Computed values

Ru(10-10) bearing 1.1 terrace F per nm², etch step *Ru + *F → RuF(g) (the Ru is an adatom, and takes F from the terrace), 0.92 nm² supercell by r²SCAN+rVV10 (remark: its electronic state is in doubt; r2SCAN+rVV10's magnetism here may be an artefact; the saddle may be that of another motion) → Bader charge of the reacting F at the TS -0.65 e
YF<sub>3</sub>(010) facet, ligand transfer F* + AlCl(CH3)2 → Cl* + AlF(CH3)2, which hands Cl to a top Y atom (originally bonded to 8 F), 1.66 nm² supercell by r²SCAN+rVV10 → Bader charge of the reacting F at the TS -0.88 e, Bader charge of the reacting Al at the TS 2.43 e, Bader charge of the reacting Cl at the TS -0.77 e